[HSE06 hybrid DFT] intermetallic V2Pd (space group #129): ΔEf = -0.26 eV atom⁻¹
[HSE06 hybrid DFT] strontium iron oxide SrFe2O6 (space group #162) (remark: not the ground state): atomic volume = 12.4 Å3/atom
[SOGGA] ordered CdSe0.25S0.5Te0.25 (space group #8) (remark: doubtful: the gap is so narrow that the bands may be inverted): directional harmonic mean hole mass ⟨1/mh*⟩⁻¹ = 0.148 m₀
[SCAN+rVV10] Al2Ge4O11 (space group P-1): theoretical minimum direct energy gap = 2.352 eV
[HSE06+D3(BJ)] TiPtSe3Te (space group #156): softest optical mode frequency at q = 0 (negative if unstable) = 41.73 cm-1
[HSE06 hybrid DFT] ordered In0.25Al0.75Sb (space group #25), +1.6% [100] uniaxial strain: theoretical minimum direct energy gap = 1.535 eV
[mBJ] sodium lutetium sulfide NaLuS2 (space group #166), biaxially strained by +1.5% in the (0001) plane: theoretical minimum direct energy gap = 4.449 eV
[DFT (PBEsol)] intermetallic MoNbAl6 (space group #65): electronic DOS in a window of about ±0.2 eV centered on the Fermi energy = 0.399 states/eV per atom